Simulation summary

Q: What does r²SCAN+rVV10 give for H2 adsorbed on a full inhibitor layer of diethyl sulfide (bound by Et2S → C2H5S* + C2H5*; 2.2 per nm²) on pristine TiN(100) (supercell area of 1.78 nm²)?
A: The shift in the slab cell's dipole moment caused by adsorption (positive end towards vacuum counted as positive) is 0.04 e Å, the work function change upon adsorption is -0.05 eV, the ZPVE contribution to the adsorption energy is 0.13 eV and the harmonic ΔS of adsorption at 250 °C and 1 bar is -113 J/(mol K).

Task: estimate the HSE06-D3(BJ)//r²SCAN+rVV10 result for MoCl5 adsorbed on amorphous Al2O3 with 7.2 × 10¹⁴ F atoms/cm² (supercell area of 1.11 nm²) (remark: not checked against measurements; includes a rearrangement of the surface; one patch of a glass that a learned potential made; the adsorbed molecule has a nearly broken bond; the slab has a lower form).
Answer: energy change on adsorption of the intact molecule (negative if bound) -1.80 eV

Task: estimate the transition-state theory on r²SCAN+rVV10 result for the reaction HfCl4 → HfCl3* + Cl* at a full inhibitor layer of aniline (bound by aniline → C6H6N* + ½ H2; 2.7 per nm²) on bare W(110) (1.48 nm² cell, gas at 10 Pa) (remark: not checked against measurements; from a constrained structure, not a true saddle; the product can fall back, so it assumes a further step that takes 1 s; the top may be a constrained point on the way into the layer; with estimated vibrations).
Answer: log10 of the site-normalised net rate (s⁻¹) at 150 °C, parallel reactions not considered 0.8, log10 of the site-normalised net rate (s⁻¹) at 250 °C, parallel reactions not considered -2.1 and log10 of the site-normalised net rate (s⁻¹) at 350 °C, parallel reactions not considered -3.9

Task: estimate the transition-state theory on optB88-vdW//r²SCAN+rVV10 result for the reaction O-[C3H9Si]* + Si(OH)(OtBu)3 → O-Si(OtBu)3* + [C3H9Si]OH (Si(OH)(OtBu)3 = tris(tert-butoxy)(hydroxy)silane) at a full inhibitor layer of (dimethylamino)trimethylsilane (bound by SiMe3(NMe2) + H* → SiC3H9* + C2H7N; 0.7 per nm²) on SiOCH, modeled as methylated amorphous SiO2 with 2.8 Si-CH3 and 1.4 OH per nm² (10 Pa gas pressure, 1.45 nm² cell) (remark: not checked against measurements; a higher saddle may lie on the way; from a constrained structure, not a true saddle; one patch of a glass that a learned potential made; the slab may have a lower form; with estimated vibrations).
Answer: log10 of the site-normalised net rate (s⁻¹) at 150 °C, parallel reactions not considered -28.7, log10 of the site-normalised net rate (s⁻¹) at 250 °C, parallel reactions not considered -23.9 and log10 of the site-normalised net rate (s⁻¹) at 350 °C, parallel reactions not considered -20.7

Task: estimate the HSE06-D3(BJ)//r²SCAN+rVV10 result for the reaction O-H* + HfCl4 → O-HfCl3* + HCl at a full inhibitor layer of imidazole (bound by imidazole + OH* → C3H3N2* + H2O; 3.3 per nm²) on amorphous HfO2 surface bearing 6.7 OH groups per nm² (supercell area of 1.19 nm²) (remark: not checked against measurements; an unconfirmed saddle; one patch of a glass that a learned potential made).
Answer: transition-state energy relative to the separated reactants -1.20 eV, activation energy Ea referenced to the adsorbed state 1.18 eV and ETS(inhibited) − ETS(uninhibited), each at its best site 0.57 eV

Task: estimate the transition-state theory on r²SCAN+rVV10 result for the reaction Ru(EtCp)2 → Ru(EtCp)* + EtCp* (Ru(EtCp)2 = bis(ethylcyclopentadienyl)ruthenium) at a full inhibitor layer of (dimethylamino)trimethylsilane (bound by SiMe3(NMe2) → SiC5H14N* + ½ H2; 1.9 per nm²) on clean Cu(110) (10 Pa gas pressure, 1.08 nm² cell) (remark: not checked against measurements; a surface atom is drawn up, over an unknown barrier; from a constrained structure, not a true saddle; the final products' energy is unknown; the inhibitors move aside, over an unknown barrier; with estimated vibrations).
Answer: log10 of the site-normalised net rate (s⁻¹) at 150 °C, parallel reactions not considered -38.4, log10 of the site-normalised net rate (s⁻¹) at 250 °C, parallel reactions not considered -31.2 and log10 of the site-normalised net rate (s⁻¹) at 350 °C, parallel reactions not considered -26.3

Q: What does r²SCAN+rVV10 give for the reaction [C5H14NSi]* + Hf(OtBu)4 → OtBu* + [C5H14NSi]Hf(OtBu)3* (Hf(OtBu)4 = tetrakis(tert-butoxo)hafnium) at a full inhibitor layer of (dimethylamino)trimethylsilane (bound by SiMe3(NMe2) → SiC5H14N* + ½ H2; 1.9 per nm²) on clean Ru(0001) (supercell area of 1.57 nm²) (remark: not checked against measurements; a structure isn't fully relaxed; from a constrained structure, not a true saddle)?
A: The activation energy Ea referenced to the adsorbed state is 3.02 eV.

Q: What does transition-state theory on rev-vdW-DF2//r²SCAN+rVV10 give for the reaction Ru(chd)(CO)3 → Ru(chd)(CO)2* + CO (Ru(chd)(CO)3 = tricarbonyl(1,3-cyclohexadiene)ruthenium) on amorphous WO3 with 4.1 OH per nm² (a model of tungsten's native oxide) (1.46 nm² cell, gas at 10 Pa) (remark: this method missed its lab check on sticking probabilities; a lower path may exist; one patch of a glass that a learned potential made)?
A: The log10 of the site-normalised net rate (s⁻¹) at 150 °C, parallel reactions not considered is -13.0, the log10 of the site-normalised net rate (s⁻¹) at 250 °C, parallel reactions not considered is -10.5, the log10 of the site-normalised net rate (s⁻¹) at 350 °C, parallel reactions not considered is -8.8 and the log10 of the site-normalised net rate (s⁻¹) at 450 °C, parallel reactions not considered is -7.5.